Computed values

slab model of the orthorhombic Pca21 ZrO2 (101) surface (free-standing, 6 cation layers), polar axis c, with 1 × (F⁻ added on the positive face and O replaced by F on the negative face) per 37 Å² cell by HSE06 on r2SCAN+rVV10 geometries (remark: not checked against measurements; the k-mesh can miss a band edge) -> electron affinity from the bulk CBM at the positive polar surface 2.15 eV, electron affinity (EA) based on the bulk conduction band edge, on the face with negative polarisation charge 2.95 eV